Simulation summary

CaGeSiO5 (C2/c)
functional: HSE06 hybrid DFT
E$_f$: -2.60 eV atom⁻¹

La$_2$SF$_4$ (#166)
functional: r2SCAN meta-GGA
clamped-ion permittivity ε$_∞$ computed with the r2SCAN functional: 3.84

Ba$_2$BiTaO$_6$ (#148)
functional: an optimally tuned hybrid (PBE-based, with a spin-orbit correction)
offset of the lowest direct gap above the band gap, calculated with the optimally tuned hybrid: 0.03 eV

OsBe$_2$ (#227)
functional: r2SCAN meta-GGA
E$_f$: -0.29 eV atom⁻¹

tetragonal diplatinum silicide
functional: linear response in PBEsol
electron-phonon interaction constant λ: 0.26

WMoB$_2$ (#38)
functional: DFT (PBE)
calculated density: 11.98 g/cm³
energy relative to competing phases: 5 meV/atom
cohesive energy E$_c$: 7.24 eV atom⁻¹
N(E$_F$): 0.44 per eV per atom

CsTaSeF4 (P4)
functional: r2SCAN+rVV10
calculated E$_g$: 3.74 eV

tantalum carbosulfide (Ta$_2$CS$_2$) (#194)
functional: r2SCAN, from the optical spectrum
Drude plasma frequency: 2.27 eV

CuTaO$_2$F$_2$ (#63)
functional: the Bethe-Salpeter equation (on r2SCAN's bands)
BSE binding energy of the lowest singlet exciton: 0.514 eV
energy of the first bright exciton relative to the lowest singlet exciton: 0.000 meV
total oscillator strength f$_{tot}$ of the first bright exciton: 0.92 per nm³
f$_{osc}$ (first bright exciton, optimal polarization): 2.8 per nm³
ΔE$_{ST}$: 30.8 meV

Li$_2$HgI$_4$ (#82)
functional: HSE06 hybrid DFT
calculated E$_g$: 3.14 eV

TiRuRhIn (#216)
functional: DFT (PBEsol)
E$_f$: -0.57 eV atom⁻¹

monoclinic As2Se3 (P21/c)
functional: r2SCAN meta-GGA
high-frequency relative permittivity: 9.06
experimental value: As2Se3 (phase not stated): electronic permittivity = 8.8 (along c, 300 K)